Computed values

Calculations on a neutral Se vacancy (site 5 of 5) in Ga8Se5S3 (P3m1) (48-atom cell, from the pure elements) with DFT (LDA) (remark: doubtful: it includes the strain energy of another functional's geometry) yield an E$_{form}$ of 2.86 eV.